Simulation summary

## amorphous GeSiSbSe (atomic ratio Ge:Si:Sb:Se = 15:19:12:54)
r2SCAN+rVV10 results
remark: a learned potential made the glass
density: 4.149 g/cm^3
Young's modulus (Y): 20.5 GPa
mean number of nearest neighbours: 2.81
mean bond length: 2.439 Å
formation energy per atom: -0.239 eV/atom

## amorphous La71Zr29 oxide
r2SCAN with HSE06's shift results
remark: a learned potential made the glass
calculated Tauc-plot optical bandgap: 5.12 eV
n(633 nm): 2.098

## amorphous Al80B20 oxide
r2SCAN with HSE06's shift results
remark: a learned potential made the glass
calculated Tauc-plot optical bandgap: 5.92 eV
n(633 nm): 1.650

## amorphous Si31.4P1.7O66.9
r2SCAN results
remark: a learned potential made the glass
dielectric constant κ (static): 3.82

## amorphous Zn21.5Ge10.1Si5.3Sn3.6O59.5
r2SCAN+rVV10 results
remark: a learned potential made the glass
density: 5.041 g/cm^3
Young's modulus (Y): 95.7 GPa
average cation CN: 4.52
mean bond length: 1.915 Å
formation energy per atom: -1.87 eV/atom

## amorphous Al27.1Zr15.2O31.2N26.6
r2SCAN with HSE06's shift results
remark: a learned potential made the glass
calculated Tauc-plot optical bandgap: 3.64 eV
n(633 nm): 2.166

## amorphous Al30.8Si5.4Zr2.3O61.5
r2SCAN+rVV10 results
remark: a learned potential made the glass
density: 3.251 g/cm^3
Young's modulus (Y): 143 GPa
average cation CN: 4.64
mean bond length: 1.818 Å
formation energy per atom: -3.20 eV/atom

## amorphous Hf68Y32 oxynitride with 46% N
r2SCAN results
remark: a learned potential made the glass
dielectric constant κ (static): 22.8

## amorphous ZrSi (atomic ratio Zr:Si = 66:34)
r2SCAN results
remark: a learned potential made the glass
density: 5.811 g/cm^3
mean number of nearest neighbours: 11.8
mean bond length: 3.054 Å
formation energy per atom: -0.555 eV/atom

## amorphous GeSiAsSe (atomic ratio Ge:Si:As:Se = 17:15:8:60)
r2SCAN with HSE06's shift results
remark: a learned potential made the glass
n(1550 nm): 2.443

## amorphous Ge32As13Te55
r2SCAN+rVV10 results
remark: a learned potential made the glass
density: 5.369 g/cm^3
Young's modulus (Y): 23.8 GPa
mean number of nearest neighbours: 2.78
mean bond length: 2.642 Å
formation energy per atom: 0.0645 eV/atom

## amorphous AsSbTeS (atomic ratio As:Sb:Te:S = 27:6:50.9:16.1)
a learned potential results
density: 5.112 g/cm^3
atomic density: 31.52 atoms/nm³
mean number of nearest neighbours per atom: 2.532